DFT results

With r²SCAN+rVV10, we obtain for monoclinic RbPd2Br5 [C2/c, #15] a density of 5.01 g/cm³, an energy above competing phases of 71 meV/atom and a cohesive energy of 2.89 eV/atom.